Within r²SCAN, BaAg$_{6}$Al$_{4}$ (No. 187) is found to have a volume-normalised absorption cross-section of a small spherical particle in water over 400–700 nm of 22 μm²/μm³ and a volume-normalised absorption cross-section of a small spherical particle in water over 700–1350 nm of 3.4 μm²/μm³.
CsAgYCl$_{5}$ (No. 15) was studied in r2SCAN+rVV10, where its electron effective mass m$_{e}$* at 10° to [101] equals 0.49 m_0, its effective electron mass in the b direction equals 0.71 m_0 and its electron effective mass m$_{e}$* at 19° to [10−1] equals 1.1 m_0.
Within r2SCAN+U+rVV10 shifted to the HSE06 gap, MnBrCl (No. 12) is found to have a direct absorption edge (α = 1 μm⁻¹) of 4.89 eV, a calculated onset energy in excess of the band gap E$_{g}$ of 0.40 eV, a direct absorption edge (α = 10 μm⁻¹) of 5.67 eV, an optical absorption coefficient for vertical transitions at a wavelength of 589 nm of 0.00 per μm and a limiting efficiency of a 0.5-micrometre-thick solar cell based on the direct absorption spectrum of 0.0 %.
Ba$_{3}$CrNp$_{2}$O$_{9}$ (No. 164) was studied in r²SCAN, where its conduction-band density-of-states effective mass equals 6.4 m_0, its CB effective density of states at 300 K equals 4.1e+20 per cm³, its splitting between the lowest CB and the next like-spin CB equals 0.00 eV, its energy separation to the opposite-spin conduction band minimum equals 0.45 eV, its effective mass of a hole (m*$_{h}$) equals 5.8 m_0 and its hole density-of-states effective mass equals 3.6 m_0.